Calculations on an In atom (with a share of the trapped electrons; neighbours O at 2.11, 2.19 and 2.19 Å; nearest metal Zn at 2.60 Å; 2.87 Å from the defect) at interstitial H (charge -1; as a hydroxyl; nearest metals Ga at 2.5 Å, Zn at 2.7 Å, Ga at 2.8 Å, Zn at 2.9 Å and In at 2.9 Å) in amorphous In-Ga-Zn-O (In:Ga:Zn = 1:3:6) with r2SCAN (remark: not checked against measurements; a learned potential made the glass; metals trap two of the electrons, and in HSE06 such forms are almost never as stable as charge +1; includes a lasting rearrangement of the glass; without the cell's charged background, about 0.2 eV higher per unit of positive charge; with the core hole its sign may differ) yield a ΔEB(In 1s, initial state) with respect to the pristine-film In average of -0.01 eV and a defect-induced initial-state shift in the In 1s binding energy of the same atom of 0.43 eV.